Calculated properties

Within r²SCAN+U, Mn3Fe2O2F8 (P42/mnm) is found to have an E_f of -2.59 eV atom⁻¹.
Within PBE, KCuSe (P63/mmc) is found to have an E_f of -0.69 eV atom⁻¹.
NiSc2TiO6 (R3) was studied in r²SCAN+U, where its E_f equals -3.17 eV atom⁻¹.
Within r2SCAN, NaHSO4 (P1) is found to have an E_f of -1.59 eV atom⁻¹. When NaHSO4 (P-1) is measured, the formation enthalpy is -1125.5 kJ/mol, or -1.6664 eV/atom (298 K).
K2PdSe2 (Immm) was studied in PBE, where its E_f equals -0.91 eV atom⁻¹.
Ge2VO6 (P42/mnm) was studied in PBE, where its E_f equals -1.82 eV atom⁻¹.
MnFeGe (P-3m1) was studied in r2SCAN, where its E_f equals -0.06 eV atom⁻¹.
Within r2SCAN, FeCoAl (P-3m1) is found to have an E_f of -0.27 eV atom⁻¹.